Calculated properties

We ran HSEsol on CaSnN2 (space group R-3m) and found that its magnetization M is 0.00 Bohr magnetons per atom. When ZnBe₃Te₄ (space group I4̄2m, no. 121) is calculated with r²SCAN+rVV10, the formation energy is -0.47 eV per atom. When LaZnSnAs (space group I4/mmm, no. 139) is calculated with r²SCAN+rVV10, the volumetric mass density is 6.97 g/cm^3, the E_compound − E_competing phases is 167 meV per atom, the cohesive energy (E_coh) is 3.87 eV per atom and the total density of states (TDOS) at EF is 0.32 per eV per atom. We ran r²SCAN+rVV10 on Ge₅P₁₂Se₅ (space group P2₁/m, no. 11) and found that its magnetization M is 0.00 Bohr magnetons per atom. When Cs₂Al₂GeTeO₉ (space group P2₁/m, no. 11) is calculated with HSE06, of the electrons alone, at long wavelengths, the birefringence δ is 0.025 and the index of refraction (n) is 1.695. We ran r²SCAN+U on HoCu₃CrTi₃O₁₂ (space group P1, no. 1) and found that its formation energy is -2.48 eV per atom. We ran r²SCAN on NaCu₂Ga₈ (space group I4/mmm, no. 139) and found that its signed spin polarisation of the current (majority +, minority −) is 0.00 %, its ωp,min over all directions is 3.90 eV, its maximum plasma frequency over all directions is 6.91 eV, its ρ0λ is 13.8 10⁻¹⁶ Ω m², its best-axis ρλ product is 10.8 10⁻¹⁶ Ω m² and its worst-axis ρλ product is 29.8 10⁻¹⁶ Ω m². When GaAlO₃ (space group Pna2₁, no. 33) is calculated with r²SCAN, the static relative permittivity is 11.8. We ran r²SCAN+rVV10 on Ta₃Te₄ (space group P6₃/m, no. 176) and found that its formation energy is -0.35 eV per atom. When Cs₂Ba₄Zn₅Sn₂₉ (space group R3, no. 146) is calculated with r²SCAN+rVV10, the magnetization M is 0.00 Bohr magnetons per atom. We ran Boltzmann equation in r²SCAN on Ca₂TaNbO₄F₂ (space group Pbcm, no. 57) and found that its off-diagonal fraction κOD/κL at 300 K (BTE, r2SCAN) is 3.59 %, its lattice thermal conductivity anisotropy κ_max/κ_min at 300 K (r2SCAN) is 5, its lattice thermal conductivity along the least conductive direction at 300 K (r2SCAN) is 3.81 W/m-K, its mean relative phonon linewidth at 300 K (r2SCAN) is 0.9 % and its BTE-calculated mean phonon thermal conductivity κph at 300 K using the r²SCAN functional is 12.96 W/m-K. We ran HSE06 on caesium fluoride (CsF) (space group P6₃/mmc, no. 194) and found that its calculated direct gap Eg^dir is 7.35 eV. When ScPtBe (space group Cmcm, no. 63) is calculated with r²SCAN, the Drude plasma frequency calculated with r2SCAN is 5.06 eV, the r2SCAN square-wire resistivity ρ (w = 8 nm, T = 300 K) is 20.5 micro-ohm cm, the phonon contribution to the resistivity at 77 K (Ziman formula, r2SCAN meta-GGA) is 3.40 micro-ohm cm, the Drude momentum relaxation time at T = 300 K calculated with r²SCAN is 8.0 fs, the r2SCAN phonon-limited TCR at 300 K is 0.384 % per K and the ratio of the largest to the smallest principal resistivity is 3.29. We ran r²SCAN on the (100) surface of MgAgAs (space group F-43m) and found that its electron work function is 4.04 eV. We ran HSE06 on MoB₂O₆ (space group C2, no. 5) and found that its calculated Eg is 5.82 eV. We ran r²SCANh on Li₂In₂AlGe₂As (space group Imm2, no. 44) and found that its calculated direct gap Eg^dir is 0.89 eV, its volumetric mass density is 4.75 g/cm^3 and its E_compound − E_competing phases is 53 meV per atom.